Calculated properties

Task: estimate the r2SCAN meta-GGA result for F at the Σ3 (111)[1-10] symmetric tilt grain boundary (coherent twin) in fcc Cu (substituting for Cu, 6.02 solute atoms per nm²) (remark: the solute's site lies off the boundary plane).
Answer: minimum F-Cu distance 2.28 Å, net Bader charge of the F solute atom -0.75 e and increase in normal expansion over the pure, solute-free grain boundary 0.03 Å